- OH-terminated amorphous SiO₂ (4.1 OH nm⁻²), band of the bend of OH bonded to Si (the 2nd highest in wavenumber of 3 such; one mode per cell) at the reacting site after the step O-H* + O-MoOCl3* → (O)2MoOCl2* + HCl (earlier: MoOCl4 binds at O-H and loses Cl as HCl), slab model with a cell area of 1.5 nm²: r2SCAN+rVV10 (remark: one small patch, and a learned potential made the glass; the product may have lower forms) share of the named motion in the band 68 %